Formula  Space group  Functional  Theoretical density [g/cm³]  Energy above the convex hull of competing phases [meV per atom]  E$_{coh}$ per atom [eV per atom]
MgCd$_{2}$Te$_{3}$  Cc, #9  r2SCAN+rVV10  5.12  2  2.68